Computed values

MS0 run on SnHgPbS3 in #156 finished: mean atomic volume = 23.9 Å3/atom
DFT (PBEsol) run on iron telluride in #194 finished: ΔHf = -0.01 eV/atom